A15 Mo3Pt (space group Pm-3n) (at 300 K) was studied in DFT (r2SCAN), where its frequency below which heat is carried (50%) equals 73 cm-1 and its frequency below which heat is carried (90%) equals 185 cm-1.
triclinic Sr4HfZr3O12 (space group P-1) (at 300 K) was studied in DFT (r2SCAN), where its frequency below which heat is carried (50%) equals 65 cm-1 and its frequency below which heat is carried (90%) equals 278 cm-1.
KPr(SeO4)2 (space group P21/c) (at 300 K) was studied in DFT (r2SCAN), where its frequency below which heat is carried (50%) equals 40 cm-1 and its frequency below which heat is carried (90%) equals 132 cm-1.
monoclinic copper(II) aluminate (space group Cm) (at 300 K) was studied in DFT (r2SCAN), where its frequency below which heat is carried (50%) equals 71 cm-1 and its frequency below which heat is carried (90%) equals 270 cm-1.
Within DFT (r2SCAN), orthorhombic cerium(III) thioborate (space group Pna21) (at 600 K) is found to have a frequency below which heat is carried (50%) of 40 cm-1 and a frequency below which heat is carried (90%) of 101 cm-1.
Within r²SCAN+U, cubic Ba2MnHfO6 (space group Fm-3m) (at 600 K) is found to have a frequency below which heat is carried (50%) of 68 cm-1 and a frequency below which heat is carried (90%) of 279 cm-1.
Within DFT (r2SCAN), NiAs-type PtSn (space group P63/mmc) (at 300 K) is found to have a frequency below which heat is carried (50%) of 41 cm-1 and a frequency below which heat is carried (90%) of 100 cm-1.
Within DFT (r2SCAN), In2SnSiP4 (space group Fmm2) (at 300 K) is found to have a frequency below which heat is carried (50%) of 38 cm-1 and a frequency below which heat is carried (90%) of 80 cm-1.
Within DFT (r2SCAN), cubic strontium lutetium oxide (space group Fd-3m) (at 300 K) is found to have a frequency below which heat is carried (50%) of 46 cm-1 and a frequency below which heat is carried (90%) of 116 cm-1.
MgBeTe2 (space group Pmn21) (at 600 K) was studied in r²SCAN+rVV10, where its frequency below which heat is carried (50%) equals 45 cm-1 and its frequency below which heat is carried (90%) equals 100 cm-1.
monoclinic gallium monosulfide (space group C2/m) (at 300 K) was studied in r²SCAN+rVV10, where its frequency below which heat is carried (50%) equals 59 cm-1 and its frequency below which heat is carried (90%) equals 120 cm-1.
Within DFT (r2SCAN), orthorhombic TiSn3O8 (space group Immm) (at 600 K) is found to have a frequency below which heat is carried (50%) of 92 cm-1 and a frequency below which heat is carried (90%) of 242 cm-1.
Within r²SCAN+U, MnF3 (space group C2/c) (at 300 K) is found to have a frequency below which heat is carried (50%) of 78 cm-1 and a frequency below which heat is carried (90%) of 266 cm-1.
tetragonal Cu2InGaSe4 (space group I-42m) (at 300 K) was studied in DFT (r2SCAN), where its frequency below which heat is carried (50%) equals 28 cm-1 and its frequency below which heat is carried (90%) equals 70 cm-1.
tetragonal V4Co5Sb5 (space group I-4) (at 600 K) was studied in DFT (r2SCAN), where its frequency below which heat is carried (50%) equals 59 cm-1 and its frequency below which heat is carried (90%) equals 112 cm-1.
Within DFT (r2SCAN), cubic spinel zinc aluminum sulfide (at 600 K) is found to have a frequency below which heat is carried (50%) of 63 cm-1 and a frequency below which heat is carried (90%) of 191 cm-1.
Within DFT (r2SCAN), orthorhombic YMoN3 (space group Ama2) (at 300 K) is found to have a frequency below which heat is carried (50%) of 61 cm-1 and a frequency below which heat is carried (90%) of 209 cm-1.
Within r²SCAN+U, hexagonal Ca2V3O8 (space group P63) (at 300 K) is found to have a frequency below which heat is carried (50%) of 69 cm-1 and a frequency below which heat is carried (90%) of 172 cm-1.
rhombohedral Sr6P3N (space group R-3) (at 300 K) was studied in r²SCAN+rVV10, where its frequency below which heat is carried (50%) equals 34 cm-1 and its frequency below which heat is carried (90%) equals 83 cm-1.
orthorhombic Ca2ZnO3 (space group Cmc21) (at 300 K) was studied in DFT (r2SCAN), where its frequency below which heat is carried (50%) equals 74 cm-1 and its frequency below which heat is carried (90%) equals 185 cm-1.
cubic diterbium trioxide (space group Ia-3) (at 600 K) was studied in DFT (r2SCAN), where its frequency below which heat is carried (50%) equals 47 cm-1 and its frequency below which heat is carried (90%) equals 113 cm-1.
spinel mercury thiochromite (at 600 K) was studied in DFT (r2SCAN), where its frequency below which heat is carried (50%) equals 91 cm-1 and its frequency below which heat is carried (90%) equals 197 cm-1.
Within r²SCAN+rVV10, vacancy-ordered double perovskite cesium hexachlorostannate(IV) (space group Fm-3m) (at 300 K) is found to have a frequency below which heat is carried (50%) of 29 cm-1 and a frequency below which heat is carried (90%) of 63 cm-1.
Within DFT (r2SCAN), orthorhombic Ba2Ta2O7 (space group Cmcm) (at 300 K) is found to have a frequency below which heat is carried (50%) of 89 cm-1 and a frequency below which heat is carried (90%) of 328 cm-1.
Within r²SCAN+U, γ-CoV2O6 (space group P-1) (at 600 K) is found to have a frequency below which heat is carried (50%) of 71 cm-1 and a frequency below which heat is carried (90%) of 285 cm-1.
Zn3BeS4 (space group R3m) (at 300 K) was studied in DFT (r2SCAN), where its frequency below which heat is carried (50%) equals 55 cm-1 and its frequency below which heat is carried (90%) equals 126 cm-1.
tetragonal chromium(III) tantalate (space group I41md) (at 300 K) was studied in r²SCAN+U, where its frequency below which heat is carried (50%) equals 73 cm-1 and its frequency below which heat is carried (90%) equals 216 cm-1.
orthorhombic magnesium tetraboride (space group Pnma) (at 600 K) was studied in DFT (r2SCAN), where its frequency below which heat is carried (50%) equals 195 cm-1 and its frequency below which heat is carried (90%) equals 557 cm-1.
Within r²SCAN+rVV10, triclinic MnIn2Se3S (space group P1) (at 300 K) is found to have a frequency below which heat is carried (50%) of 31 cm-1 and a frequency below which heat is carried (90%) of 57 cm-1.
monoclinic Zn2TeSe (space group Cm) (at 300 K) was studied in r²SCAN+rVV10, where its frequency below which heat is carried (50%) equals 39 cm-1 and its frequency below which heat is carried (90%) equals 88 cm-1.
Ca5Sb2Te2 (space group Cmce) (at 600 K) was studied in r²SCAN+rVV10, where its frequency below which heat is carried (50%) equals 35 cm-1 and its frequency below which heat is carried (90%) equals 111 cm-1.
Within DFT (r2SCAN), monoclinic Ag2Cu2TeO6 (space group C2/m) (at 300 K) is found to have a frequency below which heat is carried (50%) of 71 cm-1 and a frequency below which heat is carried (90%) of 219 cm-1.